| Compound | Symmetry | System | Theory | Remark | Result |
|---|---|---|---|---|---|
| Sr4Al6O12Se | I-43m | electrons | r2SCAN + SOC | - | S (900 K, doping 1e+18 cm⁻³) -524 μV/K; S (900 K, doping 1e+19 cm⁻³) -327 μV/K; S (900 K, doping 1e+20 cm⁻³) -147 μV/K |
| RbBS2 | R-3c | holes | HSE06 + SOC | - | S (900 K, doping 1e+18 cm⁻³) 716 μV/K; S (900 K, doping 1e+19 cm⁻³) 518 μV/K; S (900 K, doping 1e+20 cm⁻³) 322 μV/K; S (900 K, doping 1e+21 cm⁻³) 136 μV/K |
| InSbS | Cm | holes | r2SCAN + SOC | The undoped crystal's own electrons and holes change the coefficient by 10 μV/K or more up to 10¹⁸ per cm³ at 900 K, and the second set's often at heavier doping and lower temperature too. Those values hang on the gap, and on giving electrons and holes the same relaxation time. r2SCAN usually makes a gap too narrow. HSE06 gives these bands a gap of 1.22 eV | S (900 K, doping 1e+18 cm⁻³) 537 μV/K; S (900 K, doping 1e+19 cm⁻³) 434 μV/K; S (900 K, doping 1e+20 cm⁻³) 240 μV/K; S (900 K, doping 1e+21 cm⁻³) 93 μV/K |
| YInF6 | Fm-3m | electrons | HSE06 + SOC | - | S (900 K, doping 1e+18 cm⁻³) -581 μV/K; S (900 K, doping 1e+19 cm⁻³) -384 μV/K; S (900 K, doping 1e+20 cm⁻³) -195 μV/K; S (900 K, doping 1e+21 cm⁻³) -62 μV/K |
| AgCuGa2O4 | P-6m2 | holes | r2SCAN + SOC | The undoped crystal's own electrons and holes change the coefficient by 10 μV/K or more up to 10¹⁹ per cm³ at 600 K and up to 10²⁰ at 900 K, and the second set's often at heavier doping and lower temperature too. Those values, of which some even have their sign reversed, hang on the gap, and on giving electrons and holes the same relaxation time. r2SCAN usually makes a gap too narrow. HSE06 gives these bands a gap of 1.64 eV | S (900 K, doping 1e+18 cm⁻³) -181 μV/K; S (900 K, doping 1e+19 cm⁻³) 14 μV/K; S (900 K, doping 1e+20 cm⁻³) 415 μV/K; S (900 K, doping 1e+21 cm⁻³) 238 μV/K |
| SrBiGaO5 | C2/c | electrons | r2SCAN + SOC | - | S (900 K, doping 1e+18 cm⁻³) -518 μV/K; S (900 K, doping 1e+19 cm⁻³) -322 μV/K; S (900 K, doping 1e+20 cm⁻³) -146 μV/K |
| CsOH | Pnma | holes | r2SCAN + SOC | - | S (900 K, doping 1e+18 cm⁻³) 907 μV/K; S (900 K, doping 1e+19 cm⁻³) 709 μV/K; S (900 K, doping 1e+20 cm⁻³) 510 μV/K; S (900 K, doping 1e+21 cm⁻³) 311 μV/K |
| Li4NCl | R-3m | holes | r2SCAN + SOC | - | S (900 K, doping 1e+18 cm⁻³) 762 μV/K; S (900 K, doping 1e+19 cm⁻³) 564 μV/K; S (900 K, doping 1e+20 cm⁻³) 366 μV/K; S (900 K, doping 1e+21 cm⁻³) 169 μV/K |
| Bi2MgF12 | P-1 | electrons | r2SCAN + SOC | - | S (900 K, doping 1e+18 cm⁻³) -635 μV/K; S (900 K, doping 1e+19 cm⁻³) -437 μV/K; S (900 K, doping 1e+20 cm⁻³) -244 μV/K; S (900 K, doping 1e+21 cm⁻³) -82 μV/K |
| 3R-CuScO2 | - | electrons | HSE06 + SOC | - | S (900 K, doping 1e+18 cm⁻³) -732 μV/K; S (900 K, doping 1e+19 cm⁻³) -534 μV/K; S (900 K, doping 1e+20 cm⁻³) -338 μV/K; S (900 K, doping 1e+21 cm⁻³) -161 μV/K |
| Y3GaO6 | Cmc21 | holes | HSE06 + SOC | - | S (900 K, doping 1e+18 cm⁻³) 767 μV/K; S (900 K, doping 1e+19 cm⁻³) 569 μV/K; S (900 K, doping 1e+20 cm⁻³) 371 μV/K; S (900 K, doping 1e+21 cm⁻³) 178 μV/K |
| Mg3CdO4 | Pmmm | electrons | r2SCAN + SOC | - | S (900 K, doping 1e+18 cm⁻³) -490 μV/K; S (900 K, doping 1e+19 cm⁻³) -295 μV/K; S (900 K, doping 1e+20 cm⁻³) -123 μV/K |
| Ba2ZnSi2O7 | C2/c | electrons | r2SCAN + SOC | - | S (900 K, doping 1e+18 cm⁻³) -529 μV/K; S (900 K, doping 1e+19 cm⁻³) -333 μV/K; S (900 K, doping 1e+20 cm⁻³) -152 μV/K |
| CaGa2O4 | Ama2 | holes | HSE06 + SOC | - | S (900 K, doping 1e+18 cm⁻³) 710 μV/K; S (900 K, doping 1e+19 cm⁻³) 512 μV/K; S (900 K, doping 1e+20 cm⁻³) 316 μV/K; S (900 K, doping 1e+21 cm⁻³) 141 μV/K |
| KBe2B3O7 | C2/c | electrons | r2SCAN + SOC | - | S (900 K, doping 1e+18 cm⁻³) -567 μV/K; S (900 K, doping 1e+19 cm⁻³) -370 μV/K; S (900 K, doping 1e+20 cm⁻³) -183 μV/K |
| AuIrSe2 | R-3m | holes | HSE06 + SOC | - | S (900 K, doping 1e+18 cm⁻³) 705 μV/K; S (900 K, doping 1e+19 cm⁻³) 515 μV/K; S (900 K, doping 1e+20 cm⁻³) 317 μV/K; S (900 K, doping 1e+21 cm⁻³) 127 μV/K |